Calculated properties

Crystal & Symmetry & System & experimental value & Functional & Remark & Result \\
\hline
SrLaO4 & Cm & - & - & WC & - & volume 15.8 Å3/atom \\
indium sesquioxide (In$_2$O$_3$) & R$\bar{3}$, no. 148 & sheared by +2.25% between the [11$\bar{2}$0] and [1$\bar{1}$00] axes & unstrained In2O3 (Ia-3): electronic permittivity = 4.5, refractive index = 1.95 (at 1250 nm) & r2SCAN & - & lowest Γ-point phonon frequency excluding acoustic modes (imaginary reported as negative) 111.5 cm⁻¹; mean high-frequency relative permittivity 4.254; long-wavelength index of refraction (isotropic average) 2.062 \\
rocksalt vanadium mononitride & Fm$\bar{3}$m, no. 225 & - & band gap = 0 eV (NaCl type, a metal, no gap) & PBEsol & - & calculated band gap E$_g$ 0.00 eV \\
iron monosilicide (FeSi) & Pm$\bar{3}$m, no. 221 & biaxially strained by +2% in the (111) plane & - & HSE06 & - & lowest Γ-point phonon frequency excluding acoustic modes (imaginary reported as negative) 275.4 cm⁻¹ \\
Ga$_4$AlNAs$_4$ & R3m, no. 160 & - & - & LDA & - & density of states within about 0.2 eV of the Fermi energy 0.070 states/eV per atom \\
AgCuIn$_2$Te$_4$ & I$\bar{4}$, no. 82 & under an applied pressure of 4 GPa & - & HSE06 & - & lowest Γ-point phonon frequency excluding acoustic modes (imaginary reported as negative) 32.40 cm⁻¹ \\
Cd$_7$Se$_3$Te$_4$ & R3m, no. 160 & - & - & Stillinger-Weber (force field) & - & volume 31.2 Å3/atom \\
MgCaS2 & R-3m & - & - & PBEsol+D3(BJ) & - & calculated band gap E$_g$ 2.44 eV \\
WInO$_4$ & Cmmm, no. 65 & biaxially strained by +1% in the (001) plane & - & PET-MAD-S 1.6 (machine-learned potential) & without LO-TO splitting & highest optical phonon frequency at Γ 850 cm⁻¹ \\
Li3YSc2S3Te3 & P31m & -1.6% biaxial strain in the (10-10) plane & - & r2SCAN & - & strain energy 3.463 meV per atom; half-trace of the in-plane stress tensor (compression negative) -1.412 GPa \\
CdHgIn2F10 & P-1 & - & - & PBEsol & - & shear modulus (VRH average) 13.85 GPa; Hill Young's modulus E$_H$ 36.03 GPa; ν$_{VRH}$ 0.301; isotropic aggregate V$_P$ 2.991 km/s; transverse elastic wave velocity in the polycrystal 1.596 km/s \\
HfSi3C4 & P-4m2 & - & - & PBEsol & without LO-TO splitting & highest optical phonon frequency at Γ 845 cm⁻¹ \\
orthorhombic barium titanium oxide & - & - & BaTiO3 (P4mm): smallest direct gap = 3.05 eV (298 K, optical absorption) & optPBE-vdW & - & calculated lowest direct bandgap 2.679 eV \\
Cd$_2$SnS$_2$Te & P3m1, no. 156 & same cell size and shape as Pb$_2$SnS$_2$Te & - & HSEsol & - & calculated lowest direct bandgap 0.409 eV \\
Ba$_2$CN$_2$F$_2$ & P$\bar{3}$m1, no. 164 & - & - & PBEsol & doubtful: two programs disagree under PBEsol & hole eff. mass (directional harmonic avg.) 6.324 m0 \\
SnPtTe$_4$ & Imma, no. 74 & - & - & LAK & doubtful: it includes the strain energy of another functional's geometry & ΔE$_f$ -0.21 eV atom⁻¹ \\